Calculated properties

At the rev-vdW-DF2 level, SiH2Cl2(ads) → SiH2Cl(ads) + Cl(ads) on Si-terminated NbSi2(10-12) at an Cl precoverage of 9.1 nm⁻² (slab cell with a surface area of 1.53 nm²) (remark: this method missed its lab check on clean surfaces' barriers; the layer has a lower arrangement that the search missed; the surface itself rearranges; counts from the reactant's rearranged layer; the top may be too high, as its layer is in a higher form than the reactant's; the search may have missed a lower arrangement of the layer; may include a further rebuilding of the surface; any barrier to entering the layer is left out; only an estimate, as no saddle converged) shows an energy of the transition state relative to the gas-phase reactant of 1.40 eV.
According to r2SCAN+rVV10//rev-vdW-DF2, SiH3N(CH3)2* → SiH2N(CH3)2* + H* on Ni/Si-terminated NiSi(111) with 1.9 EtCp/nm² preadsorbed (slab cell with a surface area of 1.54 nm²) (remark: the same calculation in rev-vdW-DF2 missed its lab check on clean surfaces' barriers; the saddle has no imaginary mode on a rigid slab; any barrier to entering the layer is left out; the saddle is mainly another motion than the bond's breaking) has an energy of the transition state relative to the gas-phase reactant of -0.80 eV.
At the RPBE//rev-vdW-DF2 level, adsorbed CH3CH2I → adsorbed CH3CHI + adsorbed H on Rh(111) bearing 2.5 Me-amd ligands per nm² (1.57 nm² cell, Me-amd: N,N'-dimethylacetamidinate) (remark: the barrier may be too high, as the path starts above the reactants' lowest state; any barrier to entering the layer is left out) shows an energy of the transition state relative to the gas-phase reactant of 2.31 eV.
According to RPBE//rev-vdW-DF2, the reaction AlH3(N(CH3)3)* → AlH3* + N(CH3)3* on Ru(0001) precovered with 1.3 hfac per nm² (1.59 nm² cell, hfac: hexafluoroacetylacetonate) has an energy of the transition state relative to the gas-phase reactant of -1.39 eV.
According to r2SCAN+rVV10//rev-vdW-DF2, the reaction MoO2Br2* → MoOBr2* + O* on Mo(321) precovered with 16.2 B per nm² (1.11 nm² cell) (remark: the same calculation in rev-vdW-DF2 missed its lab check on clean surfaces' barriers; the barrier may be too high, as the path starts above the reactants' lowest state; the surface itself rearranges; the layer rearranges into a higher form than its reference, and a lower one may exist; the search may have missed a lower arrangement of the layer; a lower path, on which other bonds change too, may exist; further bonds break past the saddle) has an energy of the transition state relative to the gas-phase reactant of -2.78 eV and an energy of the transition state less that on the clean surface, both relative to the gas of 4.18 eV.
At the RPBE//rev-vdW-DF2 level, WO2Cl2(a) → WOCl2(a) + O(a) on Si-terminated t-WSi2(112) predosed to a coverage of 8.0 Cl atoms/nm² (slab cell with a surface area of 1.24 nm²) (remark: the layer has a lower arrangement that the search missed; the surface itself rearranges; the layer rearranges into a higher form than its reference, and a lower one may exist; may include a further rebuilding of the surface) shows an energy of the transition state relative to the gas-phase reactant of 2.86 eV and an energy of the transition state less that on the clean surface, both relative to the gas of 3.14 eV.
At the r2SCAN+rVV10//rev-vdW-DF2 level, the reaction Si2H6* → 2 SiH3* on Si-terminated TaSi2(10-12) precovered with 9.2 Cl per nm² (slab cell with a surface area of 1.53 nm²) (remark: the same calculation in rev-vdW-DF2 missed its lab check on clean surfaces' barriers; the layer has a lower arrangement that the search missed; the surface itself rearranges; counts from the reactant's rearranged layer; the top may be too high, as its layer is in a higher form than the reactant's; may include a further rebuilding of the surface; the layer is metastable; only an estimate, as no saddle converged) shows an energy of the transition state relative to the gas-phase reactant of 2.63 eV.
At the optB88-vdW//rev-vdW-DF2 level, Si2Cl6* dissociation to 2 SiCl3* on CoSi(100) (mixed Co/Si termination) with a CO coverage of 3.4 nm⁻² (slab cell with a surface area of 1.17 nm²) (remark: the same calculation in rev-vdW-DF2 missed its lab check on clean surfaces' barriers; any barrier to entering the layer is left out; only an estimate, as no saddle converged) shows an energy of the transition state relative to the gas-phase reactant of -0.30 eV.
At the RPBE//rev-vdW-DF2 level, scission of the bond between Al and CH3CH(CH2)CH3 in Al(CH3CH(CH2)CH3)2(acac)* giving Al(CH3CH(CH2)CH3)(acac)* + CH3CH(CH2)CH3* on the Al/Ru-terminated RuAl(110) slab (acac: acetylacetonate) shows an energy of the transition state relative to the gas-phase reactant of 1.17 eV.
At the r2SCAN+rVV10//rev-vdW-DF2 level, MoF6(a) → MoF5(a) + F(a) on Si-terminated t-MoSi2(112) predosed to a coverage of 4.8 I atoms/nm² (slab cell with a surface area of 1.24 nm²) (remark: the same calculation in rev-vdW-DF2 missed its lab check on clean surfaces' barriers; the surface itself rearranges; the layer rearranges into a higher form than its reference, and a lower one may exist; any barrier to entering the layer is left out) shows an energy of the transition state relative to the gas-phase reactant of -1.49 eV.
According to RPBE//rev-vdW-DF2, the reaction PtCl2(CO)2* → PtCl2(CO)* + CO* on Si-terminated PtSi(011) (axes b < a < c) precovered with 3.8 N(CH3)2 per nm² (slab cell with a surface area of 1.58 nm²) (remark: any barrier to entering the layer is left out; DFT didn't follow the whole path) has an energy of the transition state relative to the gas-phase reactant of 1.88 eV.
At the r2SCAN+rVV10//rev-vdW-DF2 level, the reaction Ti(CH3)Cl3* → TiCl3* + CH3* on Si-terminated C54-TiSi2(111) precovered with 8.8 CH3 per nm² (1.36 nm² cell) (remark: the same calculation in rev-vdW-DF2 missed its lab check on clean surfaces' barriers; the surface itself rearranges; the layer rearranges into a higher form than its reference, and a lower one may exist; may include a further rebuilding of the surface; only an estimate, as no saddle converged) shows an energy of the transition state relative to the gas-phase reactant of 1.69 eV.
According to optB88-vdW//rev-vdW-DF2, Ir(acac)(CO)2(ads) → Ir(CH3C(O)CC(CH3)O)(CO)2(ads) + H(ads) on Ir(211) at a preadsorbed NH coverage of 7.7 nm⁻² (1.82 nm² cell, acac: acetylacetonate) (remark: the same calculation in rev-vdW-DF2 missed its lab check on clean surfaces' barriers; the barrier may be far too high, as the path may not begin at the reactant's lowest pose) has an energy of the transition state relative to the gas-phase reactant of -1.22 eV and an energy of the transition state less that on the clean surface, both relative to the gas of 1.90 eV.
According to rev-vdW-DF2, Cu(dmap)2* → Cu(CH3N(CH3)CH2C(CH3)O)(dmap)* + H*, θ-CuAl2(001) (Al-terminated), 5.5 C2H5 nm⁻² precoverage (1.83 nm² cell, dmap: 1-dimethylamino-2-propoxide) (remark: this method missed its lab check on clean surfaces' barriers; the surface itself rearranges; the layer rearranges into a higher form than its reference, and a lower one may exist) has an energy of the transition state relative to the gas-phase reactant of 1.17 eV.
According to r2SCAN+rVV10//rev-vdW-DF2, the reaction Co(EtCp)2* → Co(cyclo[C(CHCH3)CHCHCHCH])(EtCp)* + H* on Si-terminated CoSi2(111) precovered with 4.7 I per nm² (slab cell with a surface area of 1.49 nm²) (remark: the same calculation in rev-vdW-DF2 missed its lab check on clean surfaces' barriers) has an energy of the transition state relative to the gas-phase reactant of -0.25 eV and an energy of the transition state less that on the clean surface, both relative to the gas of 0.37 eV.
At the r2SCAN+rVV10//rev-vdW-DF2 level, the elementary step HBr* → Br* + H* on the Al-terminated Al3Ti(110) surface bearing 8.6 pre-adsorbed Br per nm² (slab cell with a surface area of 1.4 nm²) (remark: the same calculation in rev-vdW-DF2 missed its lab check on clean surfaces' barriers; the layer has a lower arrangement that the search missed; the surface itself rearranges; counts from the reactant's rearranged layer; may include a further rebuilding of the surface) shows an energy of the transition state relative to the gas-phase reactant of 0.68 eV and an energy of the transition state less that on the clean surface, both relative to the gas of 0.87 eV.